Computed values

## TaAg$_{3}$ (Pm$\bar{3}$m)
EAM (force field) results
lowest zone-center optical phonon frequency (negative if imaginary): 113.5 cm-1

## hcp Mg (P63/mmc)
r2SCAN results
remark: doubtful
Fermi velocity averaged over the Fermi surface: 9.241 10⁵ m/s